Within DFT (r2SCAN), Ge2 Pd1 Sc3 Zn3 (space group P-62m) is found to have a reflectivity (450 nm) of 50 %, a reflectivity (550 nm) of 47 %, a reflectivity (633 nm) of 49 % and a reflectivity (650 nm) of 50 %. Within DFT (r2SCAN), Mg2Pd3Ga2 (space group C2/m) is found to have a reflectivity (450 nm) of 52 %, a reflectivity (550 nm) of 63 %, a reflectivity (633 nm) of 72 % and a reflectivity (650 nm) of 72 %. Zr2Ni3CuAl2 (space group P3m1) was studied in DFT (r2SCAN), where its reflectivity (450 nm) equals 50 %, its reflectivity (550 nm) equals 47 %, its reflectivity (633 nm) equals 44 % and its reflectivity (650 nm) equals 44 %. Within DFT (r2SCAN), Ag5 Mg2 Pd1 (space group Pbam) is found to have a reflectivity (450 nm) of 47 %, a reflectivity (550 nm) of 79 %, a reflectivity (633 nm) of 87 % and a reflectivity (650 nm) of 87 %. Within DFT (r2SCAN), Sc3WRu4 (space group R-3m) is found to have a reflectivity (450 nm) of 54 %, a reflectivity (550 nm) of 56 %, a reflectivity (633 nm) of 57 % and a reflectivity (650 nm) of 57 %. Within DFT (r2SCAN), Te4 V3 (space group C2/m) is found to have a reflectivity (450 nm) of 37 %, a reflectivity (550 nm) of 35 %, a reflectivity (633 nm) of 33 % and a reflectivity (650 nm) of 33 %. Mg6 Pd1 Pt1 (space group R-3m) was studied in DFT (r2SCAN), where its reflectivity (450 nm) equals 67 %, its reflectivity (550 nm) equals 50 %, its reflectivity (633 nm) equals 45 % and its reflectivity (650 nm) equals 50 %. Within DFT (r2SCAN), Pd3Bi2Sb2 (space group C2/m) is found to have a reflectivity (450 nm) of 59 %, a reflectivity (550 nm) of 65 %, a reflectivity (633 nm) of 68 % and a reflectivity (650 nm) of 68 %. BaNiIrZn (space group R3m) was studied in DFT (r2SCAN), where its reflectivity (450 nm) equals 47 %, its reflectivity (550 nm) equals 46 %, its reflectivity (633 nm) equals 49 % and its reflectivity (650 nm) equals 49 %. Pd6 Sc5 Zn1 (space group Immm) was studied in DFT (r2SCAN), where its reflectivity (450 nm) equals 28 %, its reflectivity (550 nm) equals 38 %, its reflectivity (633 nm) equals 55 % and its reflectivity (650 nm) equals 60 %. Ca1 Ge1 P1 (space group P4/nmm) was studied in DFT (r2SCAN), where its reflectivity (450 nm) equals 40 %, its reflectivity (550 nm) equals 42 %, its reflectivity (633 nm) equals 36 % and its reflectivity (650 nm) equals 35 %. Au2 Co3 Ta2 (space group R-3m) was studied in DFT (r2SCAN), where its reflectivity (450 nm) equals 49 %, its reflectivity (550 nm) equals 50 %, its reflectivity (633 nm) equals 56 % and its reflectivity (650 nm) equals 56 %. Within DFT (r2SCAN), Cu4 Ga1 Mn1 (space group Cmmm) is found to have a reflectivity (450 nm) of 48 %, a reflectivity (550 nm) of 52 %, a reflectivity (633 nm) of 61 % and a reflectivity (650 nm) of 63 %. B1 Ni1 Ru2 Sc1 (space group P4/mmm) was studied in DFT (r2SCAN), where its reflectivity (450 nm) equals 52 %, its reflectivity (550 nm) equals 52 %, its reflectivity (633 nm) equals 53 % and its reflectivity (650 nm) equals 53 %. Within DFT (r2SCAN), Pd5 Se1 (space group Cmmm) is found to have a reflectivity (450 nm) of 57 %, a reflectivity (550 nm) of 63 %, a reflectivity (633 nm) of 67 % and a reflectivity (650 nm) of 67 %. Within DFT (r2SCAN), Mg3Au4Zn4 (space group Immm) is found to have a reflectivity (450 nm) of 78 %, a reflectivity (550 nm) of 79 %, a reflectivity (633 nm) of 81 % and a reflectivity (650 nm) of 81 %. Within DFT (r2SCAN), ordered BaMg0.5Zn0.5 (space group P4/mmm) is found to have a reflectivity (450 nm) of 53 %, a reflectivity (550 nm) of 62 %, a reflectivity (633 nm) of 50 % and a reflectivity (650 nm) of 48 %. Co1 Ga3 Ge2 La3 (space group P-62m) was studied in DFT (r2SCAN), where its reflectivity (450 nm) equals 57 %, its reflectivity (550 nm) equals 55 %, its reflectivity (633 nm) equals 56 % and its reflectivity (650 nm) equals 56 %. Within DFT (r2SCAN), Ba2AgAu3As4 (space group P-4m2) is found to have a reflectivity (450 nm) of 40 %, a reflectivity (550 nm) of 40 %, a reflectivity (633 nm) of 39 % and a reflectivity (650 nm) of 39 %. Mn2Pd4GaSb (space group R-3m) was studied in DFT (r2SCAN), where its reflectivity (450 nm) equals 39 %, its reflectivity (550 nm) equals 41 %, its reflectivity (633 nm) equals 49 % and its reflectivity (650 nm) equals 52 %. Cu1 Mg3 Rh2 (space group Cmmm) was studied in DFT (r2SCAN), where its reflectivity (450 nm) equals 53 %, its reflectivity (550 nm) equals 61 %, its reflectivity (633 nm) equals 63 % and its reflectivity (650 nm) equals 64 %. Ag3 Bi2 Se6 Sn1 (space group C2/m) was studied in DFT (r2SCAN), where its reflectivity (450 nm) equals 58 %, its reflectivity (550 nm) equals 54 %, its reflectivity (633 nm) equals 48 % and its reflectivity (650 nm) equals 47 %. N3 Zr4 (space group I4/mmm) was studied in DFT (r2SCAN), where its reflectivity (450 nm) equals 55 %, its reflectivity (550 nm) equals 52 %, its reflectivity (633 nm) equals 57 % and its reflectivity (650 nm) equals 58 %. Cu2 Ir2 La3 Si4 (space group Immm) was studied in DFT (r2SCAN), where its reflectivity (450 nm) equals 40 %, its reflectivity (550 nm) equals 45 %, its reflectivity (633 nm) equals 46 % and its reflectivity (650 nm) equals 46 %.